Task: estimate the r²SCAN+rVV10 result for m-ZrO₂ (P21/c) (lattice-matched to the polar phase's (011) plane under +2% biaxial strain, in its own preferred orientation by energy).
Answer: effective coordination number of Zr 6.7, mean bond length of Zr 2.140 Å, effective coordination number of O 3.4 and mean bond length of O 2.136 Å

Q: What does r²SCAN+rVV10 give for polar orthorhombic (Pca21) HfO2 with Zr on 50% of the cation sites, with the dopants filling adjacent cation planes in turn, normal to the polar phase's a axis (stress-free, Hf16Zr16O64 cell)?
A: The effective coordination number of Zr is 6.8, the mean bond length of Zr is 2.145 Å, the effective coordination number of Hf is 6.8, the mean bond length of Hf is 2.134 Å, the effective coordination number of O is 3.4 and the mean bond length of O is 2.138 Å.

Q: What does r²SCAN+rVV10 give for t-phase (P42/nmc) HfO₂ with Zr dopants on 75% of cation sites filling adjacent cation planes in turn, planes normal to b in the polar phase (fully relaxed Zr₂₄Hf₈O₆₄ supercell)?
A: The effective coordination number of Zr is 6.7, the mean bond length of Zr is 2.157 Å, the effective coordination number of Hf is 6.5, the mean bond length of Hf is 2.137 Å, the effective coordination number of O is 3.3 and the mean bond length of O is 2.152 Å.

Q: What does r²SCAN+rVV10 give for monoclinic (P21/c) ZrO2 with uncompensated vacancies on 3.12% of the O sites (clamped to the polar phase's (111) plane at +2% biaxial strain, in its own lowest orientation, Zr32O62 cell)?
A: The effective coordination number of Zr is 6.5, the mean bond length of Zr is 2.139 Å, the effective coordination number of O is 3.4 and the mean bond length of O is 2.136 Å.